First-principles data

Crystal  Space group  System  Method  Remark  Result
In4Ga2PAs5  Pmm2  neutral In vacancy (V_In) (site 1 of 4), vs. pure elements, 24 atoms/cell  hybrid DFT (HSE06)  doubtful: it includes the strain energy of another functional's geometry  defect formation enthalpy ΔH_f 4.24 eV
Hf3PTe3  P21/m  (010) surface, 7.6 Å film  MVS  -  work function Φ 4.06 eV